At the r2SCAN level, orthorhombic La6Ag5 (Immm) shows a La 5d partial density of states at the Fermi level per eV per La atom of 1.51, a La 4f partial density of states at the Fermi level per eV per La atom of 0.14 and an Ag 4d partial density of states at the Fermi level per eV per Ag atom of 0.090. At the r2SCAN level, Y2NbCo2 (Immm) shows an Y 4d partial density of states at the Fermi level per eV per Y atom of 0.62, a Nb 4d partial density of states at the Fermi level per eV per Nb atom of 0.89 and a Co 3d partial density of states at the Fermi level per eV per Co atom of 0.56. At the r2SCAN level, PtZnGa (Cm) shows a Pt 5d partial density of states at the Fermi level per eV per Pt atom of 0.22, a Zn 3d partial density of states at the Fermi level per eV per Zn atom of 0.013, a Ga 4s partial density of states at the Fermi level per eV per Ga atom of 0.092 and a Ga 4p partial density of states at the Fermi level per eV per Ga atom of 0.49. According to r2SCAN, D03 CrFe3 has a Cr 3d partial density of states at the Fermi level per eV per Cr atom of 1.41 and a Fe 3d partial density of states at the Fermi level per eV per Fe atom of 0.38.